transition-state theory on optB88-vdW//r²SCAN+rVV10 gives bis(ethylcyclopentadienyl)ruthenium adsorbed on a full inhibitor layer of diethyl disulfide (bound by Et2S2 → 2 C2H5S*; 2.8 per nm²), less one molecule per cell, on pristine (100) surface of TiN (1.78 nm² cell, gas at 10 Pa) (remark: not checked against measurements; with estimated vibrations) a common logarithm of the fraction of sites occupied by the intact molecule at equilibrium at 250 °C, disregarding reactions of -5.8.
HSE06-D3(BJ)//r²SCAN+rVV10 predicts that the reaction [C6H5N]H* + Hf(NMe2)4 → [C6H5N]Hf(NMe2)3* + HNMe2 (Hf(NMe2)4 = tetrakis(dimethylamido)hafnium) at a full inhibitor layer of aniline (bound by aniline + OH* → C6H6N* + H2O; 4.6 per nm²), less one molecule per cell, on m-HfO<sub>2</sub>(-111) with surface hydroxyls present as bridging OH (2.3 nm⁻²) and terminal OH (2.3 nm⁻²) (1.31 nm² cell) (remark: not checked against measurements; from a constrained structure, not a true saddle) has a transition-state level, with the zero of energy at the separated reactants of 3.24 eV and a ΔE‡ (from the adsorbed state) of 4.05 eV.
transition-state theory on rev-vdW-DF2//r²SCAN+rVV10 predicts that the reaction [C4H7O]* + HfI4 → I* + [C4H7O]HfI3* at a full inhibitor layer of butanal (bound by butanal → C4H7O* + ½ H2; 3.8 per nm²) on clean ruthenium (0001) surface (1.57 nm² cell, gas at 10 Pa) (remark: not checked against measurements; from a constrained structure, not a true saddle; the product can fall back, so it assumes a further step that takes 1 s; the top may be a constrained point on the way into the layer; with estimated vibrations) has a log10(net TOF / s⁻¹) at 150 °C, without competing reactions of -0.9.
transition-state theory on r²SCAN+rVV10 predicts that the reaction [C2H5O]* + Mo(cht)(CO)3 → [C2H5O]Mo(cht)(CO)2* + CO (Mo(cht)(CO)3 = tricarbonyl(cycloheptatriene)molybdenum) at a full inhibitor layer of ethanol (bound by EtOH → C2H5O* + ½ H2; 6.7 per nm²) on bare W(110) (1.48 nm² cell, gas at 10 Pa) (remark: not checked against measurements; from a constrained structure, not a true saddle; with estimated vibrations) has a log10(A / s⁻¹) for the reaction from the adsorbed state at 250 °C of 9.4 and a log10 of the rate constant from the adsorbed state in s⁻¹ at 250 °C of -33.0.
optB88-vdW//r²SCAN+rVV10 predicts that the reaction O-H* + TiI4 → O-TiI3* + HI at a full inhibitor layer of (dimethylamino)trimethylsilane (bound by SiMe3(NMe2) + H* → SiC3H9* + C2H7N; 2.8 per nm²), less one molecule per cell, on amorphous SiO<sub>2</sub> film surface with an areal OH density of 4.1/nm² (1.45 nm² cell) (remark: not checked against measurements; one patch of a glass that a learned potential made; the slab has a lower form) has a transition-state level, with the zero of energy at the separated reactants of 0.16 eV, a ΔE‡ (from the adsorbed state) of 0.93 eV, a transition-state destabilization by the inhibitor (positive if raised), inhibited minus uninhibited surface at their respective best sites of 0.67 eV, a ΔE, separated reactants → adsorbed products of -0.19 eV and a reaction energy between isolated reactants and isolated products of 0.01 eV.